Simulation summary

With DD-PBE0 on HSE06 geometries, we obtain for Fe on Ga's site next to Li on Ga's site in wurtzite GaN in P63mc (charge 0, spin 5/2, about C1 symmetry, nucleus: Ga with 4 N at 1.93 to 1.96 Å, 3.2 Å from the atom with the most spin) (remark: the ground state is unsure; may be spin-contaminated; the isotropic part lacks core polarization) an A<sub>iso</sub>(⁶⁹Ga) of 17.5 MHz and a Ga-69 dipolar hyperfine constant A<sub>dip</sub> (A∥ = A<sub>iso</sub> + 2A_dip) of 1.92 MHz.